According to r²SCAN+rVV10//rev-vdW-DF2, TiBr4 adsorbed on Si-terminated C54-TiSi2(111) precovered with 17.6 H per nm² (1.36 nm² cell) (remark: the layer has a lower arrangement that the search missed; the search may have missed a lower arrangement of the layer; may include a further rebuilding of the surface; a rough estimate, and no saddle; the path's top lies elsewhere) has an adlayer penetration energy, referenced to the gas-phase molecule of 0.21 eV.
According to r²SCAN+rVV10//rev-vdW-DF2, TaBr5 adsorbed on Al-terminated Al3Ta(110) precovered with 3.6 CH3CH(CH2)CH3 per nm² (1.4 nm² cell) (remark: a rough estimate, and no saddle; the path's top lies elsewhere) has an adlayer penetration energy, referenced to the gas-phase molecule of 0.78 eV.
At the optB88-vdW//rev-vdW-DF2 level, Si3H8 adsorbed on Si-terminated Mo3Si(110) precovered with 5.9 I per nm² (1.35 nm² cell) (remark: a rough estimate, and no saddle) shows an adlayer penetration energy, referenced to the gas-phase molecule of 0.83 eV.
According to optB88-vdW//rev-vdW-DF2, H₂ on NH-precovered Rh(111) (7.9 NH/nm²) (1.01 nm² cell) (remark: a rough estimate, and no saddle) has an adlayer penetration energy, referenced to the gas-phase molecule of 0.30 eV.
At the rev-vdW-DF2 level, Si₃H₈ on Me-amd-precovered Ni/Si-terminated NiSi(111) (1.9 Me-amd/nm²) (1.54 nm² cell, Me-amd: N,N'-dimethylacetamidinate) (remark: the search may have missed a lower arrangement of the layer; a rough estimate, and no saddle) shows an adlayer penetration energy, referenced to the gas-phase molecule of 0.27 eV.